DFT results

ReSTe (F-43m), (001) facet, d_slab = 10.2 Å by RPBE (remark: doubtful: it includes the strain energy of another functional's geometry) => surface energy γ 0.36 J/m2
Mo3CrN4 (P-3m1), In substituting for Cr, 1 out of 4 by PBE => DOS within ~0.4 eV of EF 0.498 states/eV per atom, spin polarization near EF 7.94 %
ordered InP0.5As0.25Sb0.25 (Cm), (010) facet, d_slab = 10.9 Å by PET-OMAD-S (machine-learned potential) => surface energy γ 0.53 J/m2
MgGeN2 (R3m), neutral N interstitial, 28-atom cell, from the pure elements by PBEsol+D3 (remark: doubtful: it includes the strain energy of another functional's geometry) => defect formation energy 2.71 eV
ordered In0.75Ga0.25Te0.5Se0.5 (Cm), two-dimensional crystal, 1 monolayer by HSE06 (remark: doubtful) => ionization energy 6.03 eV
RuRh (R-3m) by PBE => lattice constant a 2.692 angstrom, length of lattice vector c 13.29 angstrom
t-ZrO2, (100) facet, d_slab = 5.4 Å by PBEsol => CBM depth below vacuum 2.38 eV [experiment: ZrO2 (phase not stated): electron affinity = 2.07 eV]
CuPt-type In0.5Al0.5P, (11-20) facet, d_slab = 4.0 Å by PBE0@PBE => CBM depth below vacuum 3.10 eV